{"compound": "clean (110) surface of tungsten", "system": "reaction C6H13S* → C6H13* + S* at a full inhibitor layer of hexanethiol (bound by HexSH → C6H13S* + ½ H2; 6.1 per nm²), supercell area of 1.48 nm²", "method": "transition-state theory on rev-vdW-DF2//r2SCAN+rVV10", "remark": "r2SCAN+rVV10 missed its lab check on layers' densities and losses; the loss may only thin the layer; the product can fall back, so it assumes a further step that takes 1 s; the products may lie far above their lowest places; the reference surface relaxed to a lower form", "log10 of the net rate per site in s⁻¹, ignoring competing reactions (150 °C)": 0.9, "log10 of the net rate per site in s⁻¹, ignoring competing reactions (250 °C)": 0.8, "log10 of the net rate per site in s⁻¹, ignoring competing reactions (350 °C)": 0.6, "log10 of the net rate per site in s⁻¹, ignoring competing reactions (450 °C)": 0.5}
{"compound": "clean (110) surface of molybdenum", "system": "reaction Mo(PhEt)2 → C16H19Mo* + H* (by C-H scission; Mo(PhEt)2 = bis(ethylbenzene)molybdenum) at a full inhibitor layer of butylphosphonic acid (bound by BuPO3H2 → PC4H10O3* + ½ H2; 5.9 per nm²), less one molecule per cell,, lateral cell area 1.54 nm², under 10 Pa of gas", "method": "transition-state theory on optB88-vdW//r2SCAN+rVV10", "remark": "not checked against measurements; a structure isn't fully relaxed; from a constrained structure, not a true saddle; the final products' energy is unknown; the reference layer relaxed to a lower form; with estimated vibrations", "log10 of the net rate per site in s⁻¹, ignoring competing reactions (150 °C)": -51.1, "log10 of the net rate per site in s⁻¹, ignoring competing reactions (250 °C)": -41.8, "log10 of the net rate per site in s⁻¹, ignoring competing reactions (350 °C)": -35.4}
{"compound": "bare TiN(100)", "system": "reaction [C4H9S]* + Ru(PhEt)(Et-chd) → [C4H9S]Ru(PhEt)* + Et-chd (Ru(PhEt)(Et-chd) = (1-ethyl-1,4-cyclohexadiene)(ethylbenzene)ruthenium) at a full inhibitor layer of butanethiol (bound by BuSH → C4H9S* + ½ H2; 5.6 per nm²), 1.78 nm² cell, gas at 10 Pa", "method": "transition-state theory on r2SCAN+rVV10", "remark": "not checked against measurements; from a constrained structure, not a true saddle; its electronic state is in doubt; the final products' energy is unknown; the reference layer relaxed to a lower form; with estimated vibrations", "log10 of the net rate per site in s⁻¹, ignoring competing reactions (150 °C)": -72.6, "log10 of the net rate per site in s⁻¹, ignoring competing reactions (250 °C)": -59.0, "log10 of the net rate per site in s⁻¹, ignoring competing reactions (350 °C)": -49.7}
{"compound": "clean (0001) surface of ruthenium", "system": "reaction [C4H7O]* + Hf(NEtMe)4 → NEtMe* + [C4H7O]Hf(NEtMe)3* (Hf(NEtMe)4 = tetrakis(ethylmethylamido)hafnium) at a full inhibitor layer of butanal (bound by butanal → C4H7O* + ½ H2; 3.8 per nm²), lateral cell area 1.57 nm², under 10 Pa of gas", "method": "transition-state theory on optB88-vdW//r2SCAN+rVV10", "remark": "not checked against measurements; a product has no bond to the surface, and might desorb; from a constrained structure, not a true saddle; the product can fall back, so it assumes a further step that takes 1 s; with estimated vibrations", "log10 of the net rate per site in s⁻¹, ignoring competing reactions (150 °C)": -17.0, "log10 of the net rate per site in s⁻¹, ignoring competing reactions (250 °C)": -15.1, "log10 of the net rate per site in s⁻¹, ignoring competing reactions (350 °C)": -15.1}
{"compound": "a-HfO2 (6.7 OH/nm²)", "system": "reaction [C2F3O2]* + Hf(NMe2)4 → NMe2* + [C2F3O2]Hf(NMe2)3* (Hf(NMe2)4 = tetrakis(dimethylamido)hafnium) at a full inhibitor layer of CF3COOH (bound by CF3COOH + OH* → C2O2F3* + H2O; 4.2 per nm²), less one molecule per cell,, lateral cell area 1.19 nm², under 10 Pa of gas", "method": "transition-state theory on HSE06-D3(BJ)//r2SCAN+rVV10", "remark": "not checked against measurements; from a constrained structure, not a true saddle; in the adsorbed product the ligand only bridges to the surface; one patch of a glass that a learned potential made; the constraint may raise the top; the product can fall back, so it assumes a further step that takes 1 s; with estimated vibrations", "log10 of the net rate per site in s⁻¹, ignoring competing reactions (150 °C)": -18.0, "log10 of the net rate per site in s⁻¹, ignoring competing reactions (250 °C)": -18.5, "log10 of the net rate per site in s⁻¹, ignoring competing reactions (350 °C)": -18.9}
{"compound": "a-Si3N4 slab terminated by NH2 (4.3 nm⁻²) and NH (4.3 nm⁻²)", "system": "reaction Ru(tmm)(CO)3 → Ru(tmm)(CO)2* + CO (Ru(tmm)(CO)3 = tricarbonyl(trimethylenemethane)ruthenium) at a full inhibitor layer of benzoic acid (bound by PhCOOH + NH2* → C7H5O2* + NH3; 4.3 per nm²), less one molecule per cell,, lateral cell area 1.16 nm², under 10 Pa of gas", "method": "transition-state theory on ωB97M-V//r2SCAN+rVV10", "remark": "not checked against measurements; a higher saddle may lie on the way; from a constrained structure, not a true saddle; its edge-sharing tetrahedra may be unusually reactive; one patch of a glass that a learned potential made; the slab has a lower form; with estimated vibrations", "log10 of the net rate per site in s⁻¹, ignoring competing reactions (150 °C)": -26.8, "log10 of the net rate per site in s⁻¹, ignoring competing reactions (250 °C)": -21.7, "log10 of the net rate per site in s⁻¹, ignoring competing reactions (350 °C)": -18.2}
{"compound": "methylated a-SiO2 slab modeling SiOCH, bearing 2.8 Si-CH3 groups and 1.4 OH groups per nm²", "system": "reaction C4H12NSi* + H2 → C4H13NSi + H* at a full inhibitor layer of bis(dimethylamino)dimethylsilane (bound by SiMe2(NMe2)2 + H* → SiC4H12N* + C2H7N; 0.7 per nm²), lateral cell area 1.45 nm², under 10 Pa of gas", "method": "transition-state theory on rev-vdW-DF2//r2SCAN+rVV10", "remark": "r2SCAN+rVV10 missed its lab check on layers' densities and losses; one patch of a glass that a learned potential made; the slab may have a lower form", "log10 of the net rate per site in s⁻¹, ignoring competing reactions (150 °C)": -26.9, "log10 of the net rate per site in s⁻¹, ignoring competing reactions (250 °C)": -21.4, "log10 of the net rate per site in s⁻¹, ignoring competing reactions (350 °C)": -17.6, "log10 of the net rate per site in s⁻¹, ignoring competing reactions (450 °C)": -14.8}
{"compound": "clean (001) surface of C54-TiSi2", "system": "reaction MoCl5 → MoCl4* + Cl* at a full inhibitor layer of trimethoxy(propyl)silane (bound by Si(nPr)(OMe)3 → SiC5H13O2* + CH3O*; 1.3 per nm²), lateral cell area 1.57 nm², under 10 Pa of gas", "method": "transition-state theory on rev-vdW-DF2//r2SCAN+rVV10", "remark": "not checked against measurements; an unconfirmed saddle; its electronic state is in doubt; other bonds change too; the inhibitors move aside, over an unknown barrier; the product can fall back, so it assumes a further step that takes 1 s; the slab has a lower form; with estimated vibrations", "log10 of the net rate per site in s⁻¹, ignoring competing reactions (250 °C)": 3.8, "log10 of the net rate per site in s⁻¹, ignoring competing reactions (400 °C)": 3.5, "log10 of the net rate per site in s⁻¹, ignoring competing reactions (550 °C)": 3.2}
{"compound": "amorphous Al2O3 with 7.2 OH per nm²", "system": "reaction C6H4N3* + H* → benzotriazole at a full inhibitor layer of benzotriazole (bound by benzotriazole + OH* → C6H4N3* + H2O; 3.6 per nm²), 1.11 nm² cell", "method": "transition-state theory on ωB97M-V//r2SCAN+rVV10", "remark": "r2SCAN+rVV10 missed its lab check on layers' densities and losses; one patch of a glass that a learned potential made; other bonds change too; the loss may only thin the layer; the slab has a lower form", "log10 of the net rate per site in s⁻¹, ignoring competing reactions (150 °C)": -2.2, "log10 of the net rate per site in s⁻¹, ignoring competing reactions (250 °C)": 1.6, "log10 of the net rate per site in s⁻¹, ignoring competing reactions (350 °C)": 4.2, "log10 of the net rate per site in s⁻¹, ignoring competing reactions (450 °C)": 6.0}
{"compound": "a-Si2N2O with NH2, OH and NH surface densities of 1.7, 3.4 and 3.4 nm⁻²", "system": "reaction O-H* + GeH4 → O-GeH3* + H2, lateral cell area 1.18 nm², under 10 Pa of gas", "method": "transition-state theory on r2SCAN+rVV10", "remark": "this method missed its lab check on sticking probabilities; its edge-sharing tetrahedra may be unusually reactive; one patch of a glass that a learned potential made; the slab has a lower form", "log10 of the net rate per site in s⁻¹, ignoring competing reactions (150 °C)": -15.0, "log10 of the net rate per site in s⁻¹, ignoring competing reactions (250 °C)": -11.9, "log10 of the net rate per site in s⁻¹, ignoring competing reactions (350 °C)": -9.8, "log10 of the net rate per site in s⁻¹, ignoring competing reactions (450 °C)": -8.3}
{"compound": "hydroxylated monoclinic ZrO2(-111), with 4.5 bridging OH per nm²", "system": "reaction O-H* + MoO2Cl2 → O-MoO2Cl* + HCl, 1.33 nm² cell, gas at 10 Pa", "method": "transition-state theory on ωB97M-V//r2SCAN+rVV10", "remark": "r2SCAN+rVV10 missed its lab check on sticking probabilities; a higher saddle may lie on the way; includes a rearrangement of the surface; the saddle covers only part of the step", "log10 of the net rate per site in s⁻¹, ignoring competing reactions (150 °C)": 4.2, "log10 of the net rate per site in s⁻¹, ignoring competing reactions (250 °C)": 4.2, "log10 of the net rate per site in s⁻¹, ignoring competing reactions (350 °C)": 4.2, "log10 of the net rate per site in s⁻¹, ignoring competing reactions (450 °C)": 4.1}
{"compound": "a-TiO2 (4.1 OH/nm²)", "system": "reaction Ru(dmbd)(CO)3 → Ru(dmbd)(CO)2* + CO (Ru(dmbd)(CO)3 = tricarbonyl(2,3-dimethylbutadiene)ruthenium), lateral cell area 1.46 nm², under 10 Pa of gas", "method": "transition-state theory on optB88-vdW//r2SCAN+rVV10", "remark": "r2SCAN+rVV10 missed its lab check on sticking probabilities; one patch of a glass that a learned potential made; with estimated vibrations", "log10 of the net rate per site in s⁻¹, ignoring competing reactions (150 °C)": -8.4, "log10 of the net rate per site in s⁻¹, ignoring competing reactions (250 °C)": -7.0, "log10 of the net rate per site in s⁻¹, ignoring competing reactions (350 °C)": -6.1, "log10 of the net rate per site in s⁻¹, ignoring competing reactions (450 °C)": -5.4}
{"compound": "clean (111) surface of copper", "system": "reaction AlMe2(OiPr) → AlMe(OiPr)* + Me* (AlMe2(OiPr) = isopropoxodimethylaluminium) at a full inhibitor layer of acetic acid (bound by AcOH → C2H3O2* + ½ H2; 6.7 per nm²), lateral cell area 1.48 nm², under 10 Pa of gas", "method": "transition-state theory on rev-vdW-DF2//r2SCAN+rVV10", "remark": "not checked against measurements; a higher saddle may lie on the way; an unconfirmed saddle; the inhibitors move aside, over an unknown barrier; with estimated vibrations", "log10 of the net rate per site in s⁻¹, ignoring competing reactions (150 °C)": -10.5, "log10 of the net rate per site in s⁻¹, ignoring competing reactions (250 °C)": -8.9, "log10 of the net rate per site in s⁻¹, ignoring competing reactions (350 °C)": -7.7}